| Crystal | Space group | Functional | DOS within ~0.4 eV of E_F [states/eV per atom] |
|---|---|---|---|
| tetragonal Sr2Au4ZnSi3 | P-4m2, No. 115 | DFT-HSE06 | 0.328 |